Calculated properties

| Formula | Space group | Case | Method | Remark | Result |
|---|---|---|---|---|---|
| triclinic C10H8Br2F2Sb2Ni | P-1 | - | rVV10 | - | DOS within ~0.4 eV of EF 0.166 states/eV per atom; degree of spin polarisation around EF -6.98 %; largest local magnetic moment (spin contribution) 0.409 μB |
| rhombohedral TiHfCd2O6 | R3 | uniaxially strained by +1.5% along [0001] | DFT-PBEsol | - | conduction-band effective mass 0.72 m0 |
| orthorhombic TaMo2TiSi4 | Pmm2 | - | DFT (r2SCAN) | doubtful | DOS within ~0.2 eV of EF 0.403 states/eV per atom |
| rhombohedral Bi2AsS | R-3m | - | DFT (r2SCAN) | - | DOS within ~0.2 eV of EF 0.494 states/eV per atom; mean magnitude of the group velocity on the Fermi surface 8.503 10⁵ m/s |
| orthorhombic VHfN2 | Pmmn | - | MS2 | not the ground state; doubtful | theoretical energy gap 0.00 eV |
| MoFeIrGe | F-43m | - | PET-OMat-S (machine-learned potential) | not the ground state | bulk elastic modulus 192 GPa |
| orthorhombic Be3SnS3Se | Pmm2 | - | DFT (r2SCAN) | - | volume 18.6 Å³ per atom |
| tetragonal La2SrSe2F4 | I4/mmm | - | DFT-PBEsol | - | conduction-band effective mass 0.50 m0 |
| orthorhombic Zr2HfGeS8 | C222 | - | WC | - | volume 23.4 Å³ per atom |
| hexagonal Zn3Pt2La | P6/mmm | - | DFT-PBEsol | - | formation energy -0.70 eV/atom |
| monoclinic ordered Cs0.5Rb0.5O | C2/c | - | DFT-PBEsol | - | volume 23.6 Å³ per atom |
| Cs4CrGeBr12 | R-3m | +3% uniaxial strain along [0001], other dimensions held | DFT-PBEsol | - | magnetic moment 0.12 μ_B/atom |